Calculated properties

Task: estimate the MACE-MPA-0 (machine-learned potential) result for ordered Cd<sub>0.25</sub>Zn<sub>0.75</sub>O in P3m1.
Answer: formation energy -1.4 eV/atom